Computed values

With PBEsol + Boltzmann transport with a constant mean free path, we obtain for tetragonal Hf2Si in I4/mcm (r2SCAN-relaxed structure) (remark: not checked against measurements) a transverse orbital magnetoresistance Δρ/ρ (averaged over three axes, with field times mean free path at 100 T nm) of 1.9 %, a transverse orbital magnetoresistance Δρ/ρ (averaged over three axes, with field times mean free path at 1000 T nm) of 57 %, a longitudinal orbital magnetoresistance Δρ/ρ (averaged over three axes, with field times mean free path at 100 T nm) of 0.73 % and a longitudinal orbital magnetoresistance Δρ/ρ (averaged over three axes, with field times mean free path at 1000 T nm) of 13 %.
With HSE06 + Boltzmann transport with a constant mean free path, we obtain for trigonal Ti3O in P312 (r2SCAN-relaxed structure) (remark: not checked against measurements) a transverse orbital magnetoresistance Δρ/ρ (averaged over three axes, with field times mean free path at 100 T nm) of 1.5 %, a transverse orbital magnetoresistance Δρ/ρ (averaged over three axes, with field times mean free path at 1000 T nm) of 33 %, a longitudinal orbital magnetoresistance Δρ/ρ (averaged over three axes, with field times mean free path at 100 T nm) of 0.67 % and a longitudinal orbital magnetoresistance Δρ/ρ (averaged over three axes, with field times mean free path at 1000 T nm) of 11 %.
With HSE06 + Boltzmann transport with a constant mean free path, we obtain for B2 ScAu (r2SCAN-relaxed structure) (remark: not checked against measurements; the lattice has imaginary phonons at 295 K in one or more functionals) a transverse orbital magnetoresistance Δρ/ρ (averaged over three axes, with field times mean free path at 100 T nm) of 0.86 %, a transverse orbital magnetoresistance Δρ/ρ (averaged over three axes, with field times mean free path at 1000 T nm) of 18 %, a longitudinal orbital magnetoresistance Δρ/ρ (averaged over three axes, with field times mean free path at 100 T nm) of 0.18 % and a longitudinal orbital magnetoresistance Δρ/ρ (averaged over three axes, with field times mean free path at 1000 T nm) of 3.6 %.
With PBEsol + Boltzmann transport with a constant mean free path, we obtain for tetragonal CaNiN in P42/mmc (r2SCAN-relaxed structure) (remark: not checked against measurements) a transverse orbital magnetoresistance Δρ/ρ (averaged over three axes, with field times mean free path at 100 T nm) of 1.0 %, a transverse orbital magnetoresistance Δρ/ρ (averaged over three axes, with field times mean free path at 1000 T nm) of 26 %, a longitudinal orbital magnetoresistance Δρ/ρ (averaged over three axes, with field times mean free path at 100 T nm) of 0.40 % and a longitudinal orbital magnetoresistance Δρ/ρ (averaged over three axes, with field times mean free path at 1000 T nm) of 4.9 %.
With HSE06 + Boltzmann transport with a constant mean free path, we obtain for Os2B3 in P63/mmc (r2SCAN structure) (remark: not checked against measurements) a transverse orbital magnetoresistance Δρ/ρ (averaged over three axes, with field times mean free path at 100 T nm) of 0.25 %, a transverse orbital magnetoresistance Δρ/ρ (averaged over three axes, with field times mean free path at 1000 T nm) of 14 %, a longitudinal orbital magnetoresistance Δρ/ρ (averaged over three axes, with field times mean free path at 100 T nm) of 0.058 % and a longitudinal orbital magnetoresistance Δρ/ρ (averaged over three axes, with field times mean free path at 1000 T nm) of 2.7 %.
Calculations on Rh2B in Pnma (r2SCAN structure, axes b < a < c) with PBEsol + Boltzmann transport with a constant mean free path (remark: not checked against measurements) yield a transverse orbital magnetoresistance Δρ/ρ (averaged over three axes, with field times mean free path at 100 T nm) of 2.7 %, a transverse orbital magnetoresistance Δρ/ρ (averaged over three axes, with field times mean free path at 1000 T nm) of 54 %, a longitudinal orbital magnetoresistance Δρ/ρ (averaged over three axes, with field times mean free path at 100 T nm) of 1.3 % and a longitudinal orbital magnetoresistance Δρ/ρ (averaged over three axes, with field times mean free path at 1000 T nm) of 19 %.
Calculations on hexagonal Mg2Ni (r2SCAN-relaxed structure) with HSE06 + Boltzmann transport with a constant mean free path (remark: not checked against measurements) yield a transverse orbital magnetoresistance Δρ/ρ (averaged over three axes, with field times mean free path at 100 T nm) of 6.7 %, a transverse orbital magnetoresistance Δρ/ρ (averaged over three axes, with field times mean free path at 1000 T nm) of 130 %, a longitudinal orbital magnetoresistance Δρ/ρ (averaged over three axes, with field times mean free path at 100 T nm) of 3.9 % and a longitudinal orbital magnetoresistance Δρ/ρ (averaged over three axes, with field times mean free path at 1000 T nm) of 55 %.
Calculations on hexagonal Lu6MoSb2 in P-62m (r2SCAN-relaxed structure) with HSE06 + Boltzmann transport with a constant mean free path (remark: not checked against measurements; without dispersion, so weakly bound layers or chains may lie too far apart) yield a transverse orbital magnetoresistance Δρ/ρ (averaged over three axes, with field times mean free path at 100 T nm) of 5.3 %, a transverse orbital magnetoresistance Δρ/ρ (averaged over three axes, with field times mean free path at 1000 T nm) of 210 %, a longitudinal orbital magnetoresistance Δρ/ρ (averaged over three axes, with field times mean free path at 100 T nm) of 2.0 % and a longitudinal orbital magnetoresistance Δρ/ρ (averaged over three axes, with field times mean free path at 1000 T nm) of 30 %.
With r2SCAN with spin–orbit coupling + Boltzmann transport with a constant mean free path, we obtain for cubic Ti2Rh6B in Fm-3m (r2SCAN-relaxed structure) (remark: not checked against measurements) a transverse orbital magnetoresistance Δρ/ρ (averaged over three axes, with field times mean free path at 100 T nm) of 0.80 %, a transverse orbital magnetoresistance Δρ/ρ (averaged over three axes, with field times mean free path at 1000 T nm) of 34 %, a longitudinal orbital magnetoresistance Δρ/ρ (averaged over three axes, with field times mean free path at 100 T nm) of 0.21 % and a longitudinal orbital magnetoresistance Δρ/ρ (averaged over three axes, with field times mean free path at 1000 T nm) of 5.3 %.
With r2SCAN with spin–orbit coupling + Boltzmann transport with a constant mean free path, we obtain for tetragonal HfNi4P2 in P42/mnm (r2SCAN-relaxed structure) (remark: not checked against measurements) a transverse orbital magnetoresistance Δρ/ρ (averaged over three axes, with field times mean free path at 100 T nm) of 2.5 %, a transverse orbital magnetoresistance Δρ/ρ (averaged over three axes, with field times mean free path at 1000 T nm) of 58 %, a longitudinal orbital magnetoresistance Δρ/ρ (averaged over three axes, with field times mean free path at 100 T nm) of 0.50 % and a longitudinal orbital magnetoresistance Δρ/ρ (averaged over three axes, with field times mean free path at 1000 T nm) of 8.9 %.
With HSE06 + Boltzmann transport with a constant mean free path, we obtain for monoclinic Sc3NiSi3 in C2/m (r²SCAN geometry, b < a < c setting) (remark: not checked against measurements) a transverse orbital magnetoresistance Δρ/ρ (averaged over three axes, with field times mean free path at 100 T nm) of 1.7 %, a transverse orbital magnetoresistance Δρ/ρ (averaged over three axes, with field times mean free path at 1000 T nm) of 44 %, a longitudinal orbital magnetoresistance Δρ/ρ (averaged over three axes, with field times mean free path at 100 T nm) of 1.0 % and a longitudinal orbital magnetoresistance Δρ/ρ (averaged over three axes, with field times mean free path at 1000 T nm) of 26 %.
With PBEsol + Boltzmann transport with a constant mean free path, we obtain for rhombohedral AgInSe2 in R-3m (r2SCAN-relaxed structure) (remark: not checked against measurements; it has a gap, or nearly one, in some functional, so may be no metal; the lattice has imaginary phonons at 295 K in one or more functionals) a transverse orbital magnetoresistance Δρ/ρ (averaged over three axes, with field times mean free path at 100 T nm) of 2.9 %, a transverse orbital magnetoresistance Δρ/ρ (averaged over three axes, with field times mean free path at 1000 T nm) of 130 %, a longitudinal orbital magnetoresistance Δρ/ρ (averaged over three axes, with field times mean free path at 100 T nm) of 1.5 % and a longitudinal orbital magnetoresistance Δρ/ρ (averaged over three axes, with field times mean free path at 1000 T nm) of 39 %.
With r2SCAN + Boltzmann transport with a constant mean free path, we obtain for tetragonal Nb3Ru5B2 in P4/mbm (r2SCAN-relaxed structure) (remark: not checked against measurements) a transverse orbital magnetoresistance Δρ/ρ (averaged over three axes, with field times mean free path at 100 T nm) of 0.51 %, a transverse orbital magnetoresistance Δρ/ρ (averaged over three axes, with field times mean free path at 1000 T nm) of 29 %, a longitudinal orbital magnetoresistance Δρ/ρ (averaged over three axes, with field times mean free path at 100 T nm) of 0.28 % and a longitudinal orbital magnetoresistance Δρ/ρ (averaged over three axes, with field times mean free path at 1000 T nm) of 13 %.
With r2SCAN + Boltzmann transport with a constant mean free path, we obtain for V3CP in Cmcm (r2SCAN structure, axes a < c < b) (remark: not checked against measurements) a transverse orbital magnetoresistance Δρ/ρ (averaged over three axes, with field times mean free path at 100 T nm) of 1.8 %, a transverse orbital magnetoresistance Δρ/ρ (averaged over three axes, with field times mean free path at 1000 T nm) of 43 %, a longitudinal orbital magnetoresistance Δρ/ρ (averaged over three axes, with field times mean free path at 100 T nm) of 0.83 % and a longitudinal orbital magnetoresistance Δρ/ρ (averaged over three axes, with field times mean free path at 1000 T nm) of 17 %.
With LAK + Boltzmann transport with a constant mean free path, we obtain for orthorhombic YRhGa in Pnma (r²SCAN geometry, b < a < c setting) (remark: not checked against measurements) a transverse orbital magnetoresistance Δρ/ρ (averaged over three axes, with field times mean free path at 100 T nm) of 3.2 %, a transverse orbital magnetoresistance Δρ/ρ (averaged over three axes, with field times mean free path at 1000 T nm) of 59 %, a longitudinal orbital magnetoresistance Δρ/ρ (averaged over three axes, with field times mean free path at 100 T nm) of 1.7 % and a longitudinal orbital magnetoresistance Δρ/ρ (averaged over three axes, with field times mean free path at 1000 T nm) of 28 %.
Calculations on tetragonal LaRuGe3 in I4mm (r2SCAN-relaxed structure) with PBEsol + Boltzmann transport with a constant mean free path (remark: not checked against measurements) yield a transverse orbital magnetoresistance Δρ/ρ (averaged over three axes, with field times mean free path at 100 T nm) of 0.52 %, a transverse orbital magnetoresistance Δρ/ρ (averaged over three axes, with field times mean free path at 1000 T nm) of 26 %, a longitudinal orbital magnetoresistance Δρ/ρ (averaged over three axes, with field times mean free path at 100 T nm) of 0.16 % and a longitudinal orbital magnetoresistance Δρ/ρ (averaged over three axes, with field times mean free path at 1000 T nm) of 7.0 %.
Calculations on cubic Mo3Pt2N in P4132 (r2SCAN-relaxed structure) with PBEsol + Boltzmann transport with a constant mean free path (remark: not checked against measurements) yield a transverse orbital magnetoresistance Δρ/ρ (averaged over three axes, with field times mean free path at 100 T nm) of 3.9 %, a transverse orbital magnetoresistance Δρ/ρ (averaged over three axes, with field times mean free path at 1000 T nm) of 110 %, a longitudinal orbital magnetoresistance Δρ/ρ (averaged over three axes, with field times mean free path at 100 T nm) of 1.3 % and a longitudinal orbital magnetoresistance Δρ/ρ (averaged over three axes, with field times mean free path at 1000 T nm) of 18 %.
With HSE06 + Boltzmann transport with a constant mean free path, we obtain for hexagonal LaPtSn in P-62m (r2SCAN-relaxed structure) (remark: not checked against measurements) a transverse orbital magnetoresistance Δρ/ρ (averaged over three axes, with field times mean free path at 100 T nm) of 1.0 %, a transverse orbital magnetoresistance Δρ/ρ (averaged over three axes, with field times mean free path at 1000 T nm) of 49 %, a longitudinal orbital magnetoresistance Δρ/ρ (averaged over three axes, with field times mean free path at 100 T nm) of 0.30 % and a longitudinal orbital magnetoresistance Δρ/ρ (averaged over three axes, with field times mean free path at 1000 T nm) of 8.9 %.
With r2SCAN + Boltzmann transport with a constant mean free path, we obtain for β-MgAgSb in P4/nmm (r2SCAN structure) (remark: not checked against measurements) a transverse orbital magnetoresistance Δρ/ρ (averaged over three axes, with field times mean free path at 100 T nm) of 1.9 %, a transverse orbital magnetoresistance Δρ/ρ (averaged over three axes, with field times mean free path at 1000 T nm) of 85 %, a longitudinal orbital magnetoresistance Δρ/ρ (averaged over three axes, with field times mean free path at 100 T nm) of 0.25 % and a longitudinal orbital magnetoresistance Δρ/ρ (averaged over three axes, with field times mean free path at 1000 T nm) of 4.4 %.
Calculations on monoclinic ZrTe3 in P21/m (r²SCAN geometry, b < a < c setting) with HSE06 + Boltzmann transport with a constant mean free path (remark: not checked against measurements; without dispersion, so weakly bound layers or chains may lie too far apart) yield a transverse orbital magnetoresistance Δρ/ρ (averaged over three axes, with field times mean free path at 100 T nm) of 2.9 %, a transverse orbital magnetoresistance Δρ/ρ (averaged over three axes, with field times mean free path at 1000 T nm) of 61 %, a longitudinal orbital magnetoresistance Δρ/ρ (averaged over three axes, with field times mean free path at 100 T nm) of 1.3 % and a longitudinal orbital magnetoresistance Δρ/ρ (averaged over three axes, with field times mean free path at 1000 T nm) of 16 %.
With r2SCAN with spin–orbit coupling + Boltzmann transport with a constant mean free path, we obtain for tetragonal Ru4Al3B2 in P4/mmm (r2SCAN-relaxed structure) (remark: not checked against measurements) a transverse orbital magnetoresistance Δρ/ρ (averaged over three axes, with field times mean free path at 100 T nm) of 2.5 %, a transverse orbital magnetoresistance Δρ/ρ (averaged over three axes, with field times mean free path at 1000 T nm) of 69 %, a longitudinal orbital magnetoresistance Δρ/ρ (averaged over three axes, with field times mean free path at 100 T nm) of 0.37 % and a longitudinal orbital magnetoresistance Δρ/ρ (averaged over three axes, with field times mean free path at 1000 T nm) of 6.0 %.
Calculations on CaPt2Ge2 in P4/nmm (r2SCAN structure) with r2SCAN with spin–orbit coupling + Boltzmann transport with a constant mean free path (remark: not checked against measurements) yield a transverse orbital magnetoresistance Δρ/ρ (averaged over three axes, with field times mean free path at 100 T nm) of 2.9 %, a transverse orbital magnetoresistance Δρ/ρ (averaged over three axes, with field times mean free path at 1000 T nm) of 76 %, a longitudinal orbital magnetoresistance Δρ/ρ (averaged over three axes, with field times mean free path at 100 T nm) of 0.95 % and a longitudinal orbital magnetoresistance Δρ/ρ (averaged over three axes, with field times mean free path at 1000 T nm) of 20 %.
With r2SCAN with spin–orbit coupling + Boltzmann transport with a constant mean free path, we obtain for LuAlSi in Cmcm (r2SCAN structure, axes a < c < b) (remark: not checked against measurements) a transverse orbital magnetoresistance Δρ/ρ (averaged over three axes, with field times mean free path at 100 T nm) of 1.2 %, a transverse orbital magnetoresistance Δρ/ρ (averaged over three axes, with field times mean free path at 1000 T nm) of 39 %, a longitudinal orbital magnetoresistance Δρ/ρ (averaged over three axes, with field times mean free path at 100 T nm) of 0.42 % and a longitudinal orbital magnetoresistance Δρ/ρ (averaged over three axes, with field times mean free path at 1000 T nm) of 15 %.
With r2SCAN + Boltzmann transport with a constant mean free path, we obtain for Ca3Ni4Ga4 in I-43m (r2SCAN structure) (remark: not checked against measurements) a transverse orbital magnetoresistance Δρ/ρ (averaged over three axes, with field times mean free path at 100 T nm) of 2.9 %, a transverse orbital magnetoresistance Δρ/ρ (averaged over three axes, with field times mean free path at 1000 T nm) of 86 %, a longitudinal orbital magnetoresistance Δρ/ρ (averaged over three axes, with field times mean free path at 100 T nm) of 1.5 % and a longitudinal orbital magnetoresistance Δρ/ρ (averaged over three axes, with field times mean free path at 1000 T nm) of 22 %.